Calculated properties

orthorhombic Ga5P2As3 [Imm2, #44] by DFT-PBEsol → lattice constant a 3.941 Å, lattice constant b 19.69 Å, lattice constant c 5.564 Å, density 4.887 g/cm³, mean distance to the nearest neighbour 2.385 Å, mean distance from Ga to its 4 nearest neighbours 2.412 Å
trigonal TaSi4C5 [P3m1, #156], P_{C} defect (site 3 of 5), 1 in 20 by DFT-r2SCAN → substitution energy 0.07 eV
monoclinic WMoTe4 [Cm, #8], 2D form, 1 layer by MACE-MPA-0+D3(BJ) (machine-learned potential) → formation energy -0.05 eV per atom
TaNbO5 [Pmc21] by DFT-PBEsol → formation energy -2.75 eV per atom
Ga2AlAs3 [Imm2], Sn substituting for As (next to 1 Al and 3 Ga), under +0.75% of biaxial strain in the (001) plane, 1 in 15 by DFT-PBEsol → substitution energy 1.68 eV
CuBrI [P-4m2], Se substituting for Br, 1 in 8 by PBE+D3(BJ) → lattice constant a 3.818 Å, mean distance from the doped site to its 2 nearest neighbours 2.306 Å, change in volume per atom -1.886 %
AgHF2 [R-3m] by DFT (LDA) → calculated smallest direct gap 1.116 eV
cubic RhTe2 [Pa-3, #205], (001)-oriented surface, 12.9 Å film by rVV10 (remark: doubtful: it includes the strain energy of another functional's geometry) → surface energy 0.58 J/m²
tetragonal RuNiGe2 [P4/mmm, #123], (110)-oriented surface, 4.3 Å film by PET-OMat-S (machine-learned potential) → surface energy 0.78 J/m²
TiO2 [Fd-3m] by r2SCANh → calculated widest gap near the Fermi level 4.564 eV, calculated gap between filled and empty levels 4.564 eV [experimental value: TiO2 (phase not stated): band gap = 3.2 eV (pure)]
orthorhombic RhCo [Pmmn, #59], (100)-oriented surface, 5.2 Å film by optB88-vdW (remark: doubtful: it includes the strain energy of another functional's geometry) → surface energy 2.74 J/m²
trigonal TiSiC2 [P3m1, #156], (11-20)-oriented surface, 4.8 Å film by PET-OMat-S (machine-learned potential) → surface energy 1.99 J/m²
MgCoO2 [Pmn21], neutral Co-on-Mg antisite, 32-atom cell by DFT-r2SCAN (remark: not the ground state) → net spin moment of the cell 27 μB, largest spin moment on one atom 2.455 μB
rhombohedral In2PAs [R3m, #160] by DFT-PBE → lattice constant a 4.291 Å, lattice constant c 21.09 Å
hexagonal ZrSiC2 [P6_3mc, #186] by PET-OMAD-S (machine-learned potential) → formation energy 0.01 eV per atom
trigonal MnFePt [P3m1, #156], (11-20)-oriented surface, 6.4 Å film by DFT (LDA) (remark: doubtful) → mean distance to the nearest neighbour 2.307 Å, distance between the film's outermost nuclei 5.311 Å, shortest distance between two atoms 2.171 Å
tetragonal LaC2, (001)-oriented surface, 6.5 Å film by DFT-PBEsol (remark: doubtful) → work function 4.10 eV
Si2GeSn [R3m], neutral Sn vacancy, 28-atom cell by DFT-PBEsol → mean outward shift of the defect site's first shell of neighbours -0.558 Å, largest shift of a host atom 0.735 Å
CuPt-ordered InAlP2 [R3m], neutral P-on-Al antisite, 28-atom cell by DFT-PBE → mean outward shift of the defect site's first shell of neighbours 0.043 Å, largest shift of a host atom 0.164 Å
monoclinic W3S5Te [Cm, #8], 2D form, 1 layer by DFT (LDA) (remark: doubtful) → ionization potential 5.02 eV
rhombohedral Pt3Se4S2 [R3, #146] by DFT-PBEsol → formation energy -0.41 eV per atom
trigonal In2AlP2As [P3m1, #156], (11-20)-oriented surface, 6.1 Å film by DFT-PBEsol → surface energy 0.72 J/m²
tetragonal Ni2TlS2 [I4/mmm, #139], (101)-oriented surface, 10.7 Å film by MACE-MPA-0 (machine-learned potential) → surface energy 0.15 J/m²
rhombohedral Cd5SeTe4 [R3m, #160], (010)-oriented surface, 4.5 Å film by DFT-PBE (remark: doubtful: it includes the strain energy of another functional's geometry) → surface energy 0.20 J/m²